When a Bi1 I4 Li1(1 1 0) slab (space group Imma) (12.5 Å slab) is calculated with PBE+D3(BJ), the electron affinity is 4.3 eV.